With DD-PBE0 on HSE06 geometries, we obtain for a C substitutional on O next to a Zr substitutional on Hf in m-hafnium oxide (charge -1, spin 1/2, on the O site with 4 Hf at a mean 2.20 Å, about C1 symmetry, nucleus: O with 4 Hf at 2.13 to 2.28 Å, 2.66 Å from the atom with the most spin) (remark: this charge is never the stable one) a ¹⁷O hyperfine coupling (Axx + Ayy + Azz)/3 of -8.63 MHz, a uniaxial hyperfine constant b of the oxygen-17 nucleus (A∥ = a + 2b) of -4.69 MHz, an eQV_zz/h at the ¹⁷O nucleus of -0.80 MHz and a N↑ − N↓ in the atom's Voronoi cell of 0.027 electrons.
With DD-PBE0 on HSE06 geometries, we obtain for a Hf substitutional on Al next to the Al vacancy in α-alumina in No. 167 (charge +1, spin 3/2, about C1 symmetry, nucleus: O with 3 Al at 1.89 to 1.95 Å, 3.23 Å from the atom with the most spin) (remark: the ground state is unsure) a ¹⁷O hyperfine coupling (Axx + Ayy + Azz)/3 of -19.1 MHz, a uniaxial hyperfine constant b of the oxygen-17 nucleus (A∥ = a + 2b) of -42.4 MHz, an eQV_zz/h at the ¹⁷O nucleus of -13.9 MHz and a N↑ − N↓ in the atom's Voronoi cell of 0.831 electrons.
Calculations on an Al substitutional on Zr next to a F substitutional on O in monoclinic zirconia (charge +1, spin 1/2, on the O site with 3 Zr at a mean 2.09 Å, about C1 symmetry, nucleus: O with 3 Zr at 2.05 to 2.17 Å, 2.74 Å from the atom with the most spin) with HSE06 (remark: a lower, rearranged state exists) yield a ¹⁷O hyperfine coupling (Axx + Ayy + Azz)/3 of -6.92 MHz, a uniaxial hyperfine constant b of the oxygen-17 nucleus (A∥ = a + 2b) of -8.06 MHz, an eQV_zz/h at the ¹⁷O nucleus of -0.53 MHz, a nuclear quadrupole coupling asymmetry η of 0.82, a N↑ − N↓ in the atom's Voronoi cell of 0.046 electrons and a s contribution to the site's PAW-sphere spin magnetisation of 0.001 electrons.